{"formula": "CoAsO4", "sg": "I41md", "case": "for T = 300 K", "xc": "r²SCAN+U", "phonon thermal conductivity in the a direction inside one 100 nm grain [W/(m·K)]": 16, "lattice thermal conductivity κL of an individual 100 nm crystallite along the b axis [W/(m·K)]": 16, "lattice thermal conductivity along the c axis within a single 100 nm grain [W/(m·K)]": 28}
{"formula": "Mg5CaAs4", "sg": "P-3m1", "case": "for T = 300 K", "xc": "r²SCAN", "phonon thermal conductivity in the a direction inside one 100 nm grain [W/(m·K)]": 1.9, "lattice thermal conductivity κL of an individual 100 nm crystallite along the b axis [W/(m·K)]": 1.9, "lattice thermal conductivity along the c axis within a single 100 nm grain [W/(m·K)]": 1.5}